| crystal | symmetry | system | theory | remark | result |
|---|---|---|---|---|---|
| ordered SrSe0.25S0.75 | No. 12 | N-on-S substitution, 4i Wyckoff site with reduced coordinates (0.25, 0, 0.75) | r2SCAN+rVV10 with HSE06 band edges | further charges may be stable | ZPL energy for electron capture by the 0 charge state 1.65 eV; structural relaxation energy after a defect of charge 0 captures an electron 0.66 eV; mean phonon energy of the q → q − 1 electron-capture transition with q = 0 20 meV; lower-bound Huang-Rhys factor for capture of an electron by the defect with charge 0 32.7; classical ΔE_b for nonradiative electron capture at charge 0 0.37 eV; emission peak energy for radiative electron capture in charge state 0 0.99 eV |
| calcium telluride CaTe2 | No. 205 | Br-on-Te substitution | r2SCAN+rVV10 with HSE06 band edges | - | ZPL energy for electron capture by the 0 charge state 1.36 eV; structural relaxation energy after a defect of charge 0 captures an electron 0.38 eV; mean phonon energy of the q → q − 1 electron-capture transition with q = 0 14 meV; lower-bound Huang-Rhys factor for capture of an electron by the defect with charge 0 26.5; classical ΔE_b for nonradiative electron capture at charge 0 0.63 eV; emission peak energy for radiative electron capture in charge state 0 0.98 eV |
| cesium aluminum antimonide Cs3Al2Sb3 | No. 11 | Al vacancy | r2SCAN+rVV10 with HSE06 band edges | further charges may be stable | zero-phonon line for hole capture in charge state 0 0.81 eV; relaxation energy for hole capture in charge state 0 0.38 eV; mean energy of the phonons coupled to hole capture by a centre of charge 0 16 meV; lower-bound Huang-Rhys factor for capture of a hole by the defect with charge 0 24.4; classical NMP hole-capture barrier (initial charge state 0) 0.12 eV; PL peak position for radiative hole capture by the 0 charge state 0.43 eV |
| Ag2HgGeS4 | No. 121 | Ge on the Hg site | r2SCAN with HSE06 band edges | further charges may be stable | zero-phonon line for hole capture in charge state +1 0.66 eV; relaxation energy for hole capture in charge state +1 0.51 eV; mean energy of the phonons coupled to hole capture by a centre of charge +1 24 meV; lower-bound Huang-Rhys factor for capture of a hole by the defect with charge +1 21.6; classical NMP hole-capture barrier (initial charge state +1) 0.01 eV |
| Sr2B5O9(OH)·H2O | No. 1 | O vacancy, site at 0.44 0.85 0.92, multiplicity 1, Wyckoff letter a | r2SCAN with HSE06 band edges | further charges may be stable | zero-phonon line for hole capture in charge state 0 3.70 eV; relaxation energy for hole capture in charge state 0 2.50 eV; mean energy of the phonons coupled to hole capture by a centre of charge 0 95 meV; lower-bound Huang-Rhys factor for capture of a hole by the defect with charge 0 26.5; classical NMP hole-capture barrier (initial charge state 0) 0.14 eV; PL peak position for radiative hole capture by the 0 charge state 1.20 eV |
| Ti3W(PO4)6 | No. 146 | O vacancy, crystallographic site 9b, atomic coordinates (0.02, 0.82, 0.05) | r2SCAN with HSE06 band edges | further charges may be stable | zero-phonon line for hole capture in charge state +1 2.68 eV; relaxation energy for hole capture in charge state +1 0.82 eV; mean energy of the phonons coupled to hole capture by a centre of charge +1 115 meV; lower-bound Huang-Rhys factor for capture of a hole by the defect with charge +1 7.1; classical NMP hole-capture barrier (initial charge state +1) 1.06 eV; PL peak position for radiative hole capture by the +1 charge state 1.86 eV |
| ordered Mg0.2Cd0.8Te | No. 160 | Cr-on-Mg substitution | r2SCAN+rVV10 with HSE06 band edges | - | zero-phonon line for hole capture in charge state -1 1.33 eV; relaxation energy for hole capture in charge state -1 0.15 eV; mean energy of the phonons coupled to hole capture by a centre of charge -1 20 meV; lower-bound Huang-Rhys factor for capture of a hole by the defect with charge -1 7.3; classical NMP hole-capture barrier (initial charge state -1) 2.41 eV; PL peak position for radiative hole capture by the -1 charge state 1.19 eV |
| Sb2Se3 | C2/m | Se on Sb's site, site 4i at 0.11 0 0.45 | r2SCAN+rVV10 with HSE06 band edges | further charges may be stable | ZPL energy for electron capture by the +1 charge state 0.44 eV; structural relaxation energy after a defect of charge +1 captures an electron 0.51 eV; mean phonon energy of the q → q − 1 electron-capture transition with q = +1 9 meV; lower-bound Huang-Rhys factor for capture of an electron by the defect with charge +1 54.6; classical ΔE_b for nonradiative electron capture at charge +1 0.00 eV |